According to r²SCAN, CoPtGe (space group P21/m) has an average cobalt spin moment with its induced spin polarisation included of 1.43 Bohr magnetons. According to r2SCAN+U, Ra2CrTaO6 (space group Fm-3m) has an average chromium spin moment with its induced spin polarisation included of 3 Bohr magnetons. According to r2SCAN+U, FrCrV2O7 (space group P2/c) has an average chromium spin moment with its induced spin polarisation included of 3 Bohr magnetons. At the r²SCAN level, Ta2Cr3Mn (space group R-3m) (remark: With all its spins parallel, the crystal lies 7.6 meV per spin above this order in r2SCAN, which is far less than in the model. So its spins don't follow the model, and none of these values can be relied on) shows an average manganese spin moment with its induced spin polarisation included of 2.24 Bohr magnetons. According to r²SCAN, GdZnPO (space group R-3m) has an average gadolinium spin moment with its induced spin polarisation included of 7 Bohr magnetons. According to r2SCAN+U, RbK2Mn2F7 (space group I4/mmm) has an average manganese spin moment with its induced spin polarisation included of 5 Bohr magnetons. At the r²SCAN level, VMn (space group Pm-3m) (remark: may be wrong, to judge by measurements) shows an average vanadium spin moment with its induced spin polarisation included of 2.32 Bohr magnetons and an average manganese spin moment with its induced spin polarisation included of 2.54 Bohr magnetons. According to r²SCAN, BaFe2C2 (space group I4/mmm) (remark: With all its spins parallel, the crystal lies 55 meV per spin above this order in r2SCAN, which is far less than in the model. So its spins don't follow the model, and none of these values can be relied on) has an average iron spin moment with its induced spin polarisation included of 1.49 Bohr magnetons. At the r²SCAN level, Mg3VO4 (space group Pm-3m) shows an average vanadium spin moment with its induced spin polarisation included of 2.91 Bohr magnetons. At the r2SCAN+U level, BaEuMgAs2 (space group Cmc21) shows an average europium spin moment with its induced spin polarisation included of 6.97 Bohr magnetons. At the r²SCAN level, Li8IrO6 (space group R-3) shows an average iridium spin moment with its induced spin polarisation included of 1 Bohr magnetons. At the r²SCAN level, SrCoO2Br (space group Cmcm) shows an average cobalt spin moment with its induced spin polarisation included of 1.91 Bohr magnetons. According to r²SCAN, YTi2Ga4 (space group I4/mmm) has an average titanium spin moment with its induced spin polarisation included of 0.91 Bohr magnetons. At the r2SCAN+U level, Ca(VO)2(PO4)2 (space group Fdd2) shows an average vanadium spin moment with its induced spin polarisation included of 1 Bohr magnetons. At the r²SCAN level, Y2WCrSi2C (space group Cm) shows an average chromium spin moment with its induced spin polarisation included of 0.67 Bohr magnetons. At the r2SCAN+U level, double perovskite Sr2CrSbO6 (space group I4/m) shows an average chromium spin moment with its induced spin polarisation included of 3 Bohr magnetons. According to r²SCAN, CaMnCoP2 (space group I-4m2) has an average manganese spin moment with its induced spin polarisation included of 2.93 Bohr magnetons and an average cobalt spin moment with its induced spin polarisation included of 1.09 Bohr magnetons. According to r2SCAN+U, Sc2CrF8 (space group C2/m) has an average chromium spin moment with its induced spin polarisation included of 4 Bohr magnetons. At the r2SCAN+U level, Rb2MoCl2F4 (space group C2/m) shows an average molybdenum spin moment with its induced spin polarisation included of 2 Bohr magnetons. According to r2SCAN+U+rVV10, MnFe2Cl8 (space group C2/m) has an average manganese spin moment with its induced spin polarisation included of 5 Bohr magnetons and an average iron spin moment with its induced spin polarisation included of 5 Bohr magnetons. At the r2SCAN+U level, SrBiMnSbO6 (space group Pc) shows an average manganese spin moment with its induced spin polarisation included of 5 Bohr magnetons. At the r²SCAN level, Cu2MnTiS4 (space group I-42m) shows an average manganese spin moment with its induced spin polarisation included of 5 Bohr magnetons. At the r2SCAN+U+rVV10 level, Li2MoCl6 (space group R-3) shows an average molybdenum spin moment with its induced spin polarisation included of 2 Bohr magnetons. According to r2SCAN+U+rVV10, Mn5VO12 (space group C2/m) has an average vanadium spin moment with its induced spin polarisation included of 1 Bohr magnetons.